{"compound": "AsCo2SbSe2", "space_group": "P21", "system": "same cell size and shape as Co2SbAsS2", "method": "DFT-r2SCAN", "remark": "without LO-TO splitting", "highest zone-center phonon [cm-1]": 348}
{"compound": "Ba3O9Sc2W", "space_group": "P-3m1", "method": "DFT-r2SCAN", "remark": "without LO-TO splitting", "highest zone-center phonon [cm-1]": 816}
{"compound": "GeSbSe3", "space_group": "R-3", "method": "r2SCAN+D3(BJ)", "remark": "without LO-TO splitting", "highest zone-center phonon [cm-1]": 322}
{"compound": "Bi2Cu2O2SSe", "space_group": "P4mm", "system": "ε_[001] = -2.4%, uniaxial", "method": "HSE06+D3(BJ)", "remark": "without LO-TO splitting", "highest zone-center phonon [cm-1]": 459}
{"compound": "CoFeInV", "space_group": "F-43m", "method": "SevenNet-l3i5 (machine-learned potential)", "remark": "not the ground state; without LO-TO splitting", "highest zone-center phonon [cm-1]": 228}
{"compound": "Al3Hf2W", "space_group": "R-3m", "system": "ε_[0001] = +1.5%, uniaxial", "method": "PET-OMAD-S (machine-learned potential)", "remark": "without LO-TO splitting", "highest zone-center phonon [cm-1]": 488}
{"compound": "Bi2STeCl2", "space_group": "P3m1", "system": "-1% uniaxial strain along [0001]", "method": "HSE06+D3", "remark": "without LO-TO splitting", "highest zone-center phonon [cm-1]": 252}
{"compound": "GeIn2MgN4", "space_group": "I-4", "method": "PET-MAD-S 1.6 (machine-learned potential)", "remark": "without LO-TO splitting", "highest zone-center phonon [cm-1]": 680}
{"compound": "Hg3In3As2PSe3", "space_group": "Cm", "system": "+4.5% biaxial strain in the (010) plane, other dimensions held", "method": "PET-MAD-S 1.6 (machine-learned potential)", "remark": "without LO-TO splitting", "highest zone-center phonon [cm-1]": 282}
{"compound": "Lu10NP", "space_group": "P2/m", "method": "PET-OMAD-S (machine-learned potential)", "remark": "without LO-TO splitting", "highest zone-center phonon [cm-1]": 412}
{"compound": "InZr8", "space_group": "I4/mmm", "method": "PET-OMat-S (machine-learned potential)", "remark": "without LO-TO splitting", "highest zone-center phonon [cm-1]": 180}
{"compound": "HfOTi", "space_group": "P3m1", "system": "same cell size and shape as HfZrO", "method": "DFT-PBEsol", "remark": "without LO-TO splitting", "highest zone-center phonon [cm-1]": 350}